Task: estimate the r2SCAN+rVV10 result for amorphous Hf0.83Ti0.09Ta0.08Ox (remark: a learned potential made the glass).
Answer: harmonic heat capacity (500 K) 0.337 J/(g K) and harmonic heat capacity (600 K) 0.349 J/(g K)

Q: What does r2SCAN+rVV10 give for amorphous Ti51Al31Zr18 oxide (remark: a learned potential made the glass)?
A: The density is 4.12 g/cm³.

Task: estimate the r2SCAN+rVV10 result for amorphous tin indium oxide (In/(Sn+In) = 0.42) (remark: a learned potential made the glass; this method failed its lab check; its conductivities tend to be low).
Answer: Allen-Feldman thermal conductivity (600 K) 0.889 W/(m K)

Q: What does r2SCAN+rVV10 give for amorphous Si oxynitride with 5% N (remark: a learned potential made the glass; the cells have voids)?
A: The harmonic heat capacity (500 K) is 0.968 J/(g K) and the harmonic heat capacity (600 K) is 1.04 J/(g K).

Task: estimate the r2SCAN+rVV10 result for amorphous Se0.45Ge0.26Te0.22Ag0.07 (remark: a learned potential made the glass; this method failed its lab check; its conductivities tend to be low).
Answer: Allen-Feldman thermal conductivity at 300 K 0.147 W/(m K) and thermal diffusivity at 300 K 0.111 mm²/s

Q: What does r2SCAN+rVV10 give for amorphous Ge0.42Te0.29Se0.22As0.07 (remark: a learned potential made the glass; this method failed its lab check; its conductivities tend to be low)?
A: The Allen-Feldman thermal conductivity (600 K) is 0.162 W/(m K).

Q: What does r2SCAN+rVV10 give for amorphous Si0.58Ca0.42Ox (remark: a learned potential made the glass)?
A: The harmonic heat capacity (500 K) is 0.913 J/(g K) and the harmonic heat capacity (600 K) is 0.960 J/(g K).

Task: estimate the r2SCAN+rVV10 result for amorphous germanium-selenium (10 at.% Ge and 90 at.% Se) (remark: a learned potential made the glass).
Answer: density 4.22 g/cm³

Q: What does hybrid DFT (HSE06) give for a Zn dopant on a Ga site in amorphous gallium-oxygen (40 at.% Ga and 60 at.% O) (remark: this method missed its lab check; a learned potential made the glass; only 3 of 6 sites gave a value)?
A: The standard deviation over sites of the vertical level above valence band (charge -1 to 0) is 0.17 eV.

Q: What does DFT (r2SCAN) give for amorphous SiTiOx (Si:Ti = 75:25) (remark: a learned potential made the glass)?
A: The static dielectric constant is 5.387.

Q: What does r2SCAN with HSE06's shift give for amorphous Sn0.62In0.21Al0.17Ox (remark: a learned potential made the glass)?
A: The refractive index at 633 nm is 2.046.

Q: What does r2SCAN+rVV10 give for amorphous Si23Ag20S57 (remark: a learned potential made the glass; this method failed its lab check; its conductivities tend to be low)?
A: The Allen-Feldman thermal conductivity (600 K) is 0.269 W/(m K).